Computed values

4H-SiC(0001) surface with each topmost Si atom terminated by one H, band of the Si-H stretch of SiH bonded to three C (4 modes per cell) at the reacting site after the step Si-H* + MoO2Cl2 → Si-MoO2Cl* + HCl, in-plane cell area of 1.0 nm²; r²SCAN+rVV10 (remark: the product may have lower forms); harmonic wavenumber of the band's lowest mode: 2214 cm-1; harmonic wavenumber of the band's highest mode: 2225 cm-1; harmonic wavenumber (as seen by a field normal to the surface): 2222 cm-1; harmonic wavenumber (as seen by a field parallel to the surface): 2216 cm-1
amorphous SiO2 with 4.1 OH per nm², reaction Ru(tmm)(CO)3 → Ru(tmm)(CO)2* + CO (Ru(tmm)(CO)3 = tricarbonyl(trimethylenemethane)ruthenium) at a full inhibitor layer of acetic acid (bound by AcOH + OH* → C2H3O2* + H2O; 3.4 per nm²), 1.45 nm² cell; ωB97M-V//r²SCAN+rVV10 (remark: not checked against measurements; one patch of a glass that a learned potential made; the slab has a lower form); reaction energy (from the separated reactants to the adsorbed products): 0.51 eV; reaction energy (from the separated reactants to the separated products): 0.81 eV
InGaZnO4 (amorphous, low density, 5.24 g/cm³), O atom (bonded to 2 In and 1 Ga; to 2 In, 1 Ga and 1 Zn without the defect; 3.48 Å from the defect) at an O vacancy (charge 0; the missing O was bonded to 1 Ga and 2 Zn; nearest metals Zn at 1.4 Å, Zn at 1.6 Å, Ga at 1.6 Å, Zn at 3.5 Å and Ga at 3.6 Å); LAK on r²SCAN geometries (remark: such values missed their lab check; a learned potential made the glass); quadrupole coupling C_Q of ¹⁷O: 2.95 MHz
CH2NC* fragmentation step giving CH2* + CN* on an W(110) slab; r²SCAN+rVV10//rev-vdW-DF2 (remark: the same calculation in rev-vdW-DF2 missed its lab check); activation barrier from the adsorbed reactant: 0.59 eV
Si-terminated fluorite CoSi2(111) / CsCl-type RhAl(110) junction, listed from the bottom up, strained by up to 2%, each crystal's close-packed rows turned from the last one's by 9°; r²SCAN (remark: an idealized interface); interlayer spacing (between the lower CoSi2 and the upper RhAl): 2.08 Å; shortest Si-Al distance (between the lower CoSi2 and the upper RhAl): 2.40 Å; shortest Si-Rh distance (between the lower CoSi2 and the upper RhAl): 2.31 Å; shortest Co-Al distance (between the lower CoSi2 and the upper RhAl): 2.64 Å; shortest Co-Rh distance (between the lower CoSi2 and the upper RhAl): 2.74 Å
hydrogen-passivated Si(100)-2×1 surface with one hydrogen atom on each dimer atom, etch step (*Si)SiBr3 + HBr(g) → *SiH + SiBr4(g) (HBr breaking the last Si-Si back bond; once the site has reacted with 2 HBr), simulation cell of 1.18 nm²; RPBE//r²SCAN+rVV10 (remark: not checked against measurements); adsorption energy before reaction (negative if bound): 0.07 eV
gas-phase reaction Ga(NEtMe)3 + H2O → Ga(NEtMe)2(OH) + HNEtMe; transition-state theory on CCSD(T)//PBE0-D3(BJ) (remark: not checked against measurements; the reactants first form a complex; the barrier from the reactants' complex may be much higher); log10 of the rate per molecule in s⁻¹ under 100 Pa of the co-reactant (200 °C): 4.0; log10 of the rate per molecule in s⁻¹ under 100 Pa of the co-reactant (300 °C): 3.6; log10 of the rate per molecule in s⁻¹ under 100 Pa of the co-reactant (400 °C): 3.4
amorphous phase of In-Ga-Zn-O with 1:4:1 cation stoichiometry, Ga atom (bonded to 5 O; to 4 O without the defect; 3.17 Å from the defect) at an O vacancy holding two H (charge +2; as one H on metal and a hydroxyl; the missing O was bonded to 1 In and 2 Ga; nearest metals Ga at 1.6 Å, Ga at 2.0 Å, In at 2.6 Å, Ga at 3.2 Å and Ga at 3.3 Å); r²SCAN (remark: not checked against measurements; a learned potential made the glass; without the cell's charged background, about 0.2 eV higher per unit of positive charge; with the core hole its sign may differ); initial-state Ga 1s binding-energy shift (relative to its element's mean in the defect-free film): 0.06 eV; initial-state Ga 1s binding-energy shift (relative to the same atom without the defect): 0.07 eV
polar orthorhombic (Pca21) ZrO2 with Yb on 12.5% of the cation sites and compensating vacancies on 3.12% of the O sites, stress-free, one quasi-random Zr28Yb4O62 cell; HSE (remark: not checked against measurements; the polar phase is strongly distorted; 4f levels left out); theoretical band gap (counting any defect levels): 5.25 eV
SiCl-covered Mo(110), in-plane cell area 1.12 nm²; optB88-vdW//rev-vdW-DF2; mean formation energy per adsorbate (3.6 per nm², against SiH4(g), HCl(g) and H2(g)): -2.47 eV; mean formation energy per adsorbate (5.3 per nm², against SiH4(g), HCl(g) and H2(g)): -2.42 eV; mean formation energy per adsorbate (7.1 per nm², against SiH4(g), HCl(g) and H2(g)): -2.40 eV; mean formation energy per adsorbate (8.9 per nm², against SiH4(g), HCl(g) and H2(g)): -2.17 eV; mean formation energy per adsorbate (10.7 per nm², against SiH4(g), HCl(g) and H2(g)): -2.01 eV
gaseous SiBr(NMe2), name: bromo(dimethylamido)silicon; ωB97X-D3(BJ); zero-point energy: 2.315 eV
rutile SnO2 in P42/mnm, Ga on Sn's site, charge 0, spin 1/2, about C2v symmetry, nucleus: Sn with 6 O at 2.05 to 2.09 Å, 3.72 Å from the atom with the most spin, mean of 2 alike; PBEsol on HSE06 geometries (remark: the isotropic part lacks core polarization); isotropic ¹¹⁹Sn hyperfine coupling a: 37.8 MHz; axial ¹¹⁹Sn hyperfine coupling b (A∥ = a + 2b): -0.26 MHz